{"formula": "Ta3Ir4Al", "sg": "#123", "xc": "DFT (r2SCAN)", "ΔEf [eV per atom]": -0.8}
{"formula": "SbTe5", "sg": "#10", "xc": "r2SCAN+rVV10", "ΔEf [eV per atom]": 0.0}
{"formula": "MoP", "sg": "Pnma", "xc": "DFT (r2SCAN)", "ΔEf [eV per atom]": -0.6}
{"formula": "FeNiAl5", "sg": "#38", "xc": "DFT (r2SCAN)", "ΔEf [eV per atom]": -0.3}
{"formula": "Mn3Al4Si2", "sg": "#5", "xc": "DFT (r2SCAN)", "ΔEf [eV per atom]": -0.2}
{"formula": "Sr2CoTeO6", "sg": "P-1", "xc": "r2SCAN+U", "ΔEf [eV per atom]": -2.2}
{"formula": "Cu6InAl6", "sg": "#71", "xc": "DFT (r2SCAN)", "ΔEf [eV per atom]": -0.1}
{"formula": "PtGeS4", "sg": "#10", "xc": "r2SCAN+rVV10", "ΔEf [eV per atom]": -0.4}
{"formula": "Nb2Rh5Ga", "sg": "#55", "xc": "DFT (r2SCAN)", "ΔEf [eV per atom]": -0.6}
{"formula": "Mg6CrS8", "sg": "#225", "xc": "DFT (r2SCAN)", "ΔEf [eV per atom]": -1.4}
{"formula": "WFeRh2", "sg": "I4/mmm", "xc": "DFT (r2SCAN)", "ΔEf [eV per atom]": -0.2}
{"formula": "Sc4Mg3Rh", "sg": "#123", "xc": "DFT (r2SCAN)", "ΔEf [eV per atom]": -0.3}